Calculated properties

VP$_{2}$ [C2/m, #12] by r2SCAN → Re ε$_{r}$ at 633 nm wavelength 19, imaginary dielectric function ε$_{2}$(633 nm) 16
ScZr$_{4}$N$_{5}$ [I4/m, #87] by r2SCAN → Re ε$_{r}$ at 633 nm wavelength -11, imaginary dielectric function ε$_{2}$(633 nm) 1.5
La$_{2}$RhGe$_{3}$ [P6/mmm, #191] by r2SCAN → Re ε$_{r}$ at 633 nm wavelength 4.7, imaginary dielectric function ε$_{2}$(633 nm) 19
Sc$_{3}$Zn$_{11}$ [Immm, #71] by r2SCAN → Re ε$_{r}$ at 633 nm wavelength -6.2, imaginary dielectric function ε$_{2}$(633 nm) 16
Zr$_{5}$Al$_{11}$ [P4mm, #99] by r2SCAN → Re ε$_{r}$ at 633 nm wavelength 3.9, imaginary dielectric function ε$_{2}$(633 nm) 27
CaInBi [Cmcm, #63] by r²SCAN+rVV10 → Re ε$_{r}$ at 633 nm wavelength 22, imaginary dielectric function ε$_{2}$(633 nm) 12
Y$_{2}$Mg$_{3}$Ru$_{2}$ [C2/m, #12] by r2SCAN → Re ε$_{r}$ at 633 nm wavelength -3.1, imaginary dielectric function ε$_{2}$(633 nm) 20
Zr$_{2}$MnRu [P4/mmm, #123] by r2SCAN → Re ε$_{r}$ at 633 nm wavelength -3.9, imaginary dielectric function ε$_{2}$(633 nm) 25
AgAuF2 [R-3m] by r2SCAN → Re ε$_{r}$ at 633 nm wavelength 6.4, imaginary dielectric function ε$_{2}$(633 nm) 0.32
ReTc [P$\bar{6}$m2, #187] by r2SCAN → Re ε$_{r}$ at 633 nm wavelength 2.0, imaginary dielectric function ε$_{2}$(633 nm) 29
Ti$_{2}$RuRh$_{9}$ [P4/mmm, #123] by r2SCAN → Re ε$_{r}$ at 633 nm wavelength -13, imaginary dielectric function ε$_{2}$(633 nm) 46
Y$_{2}$CuIn$_{3}$ [P3m1, #156] by r2SCAN → Re ε$_{r}$ at 633 nm wavelength 2.0, imaginary dielectric function ε$_{2}$(633 nm) 28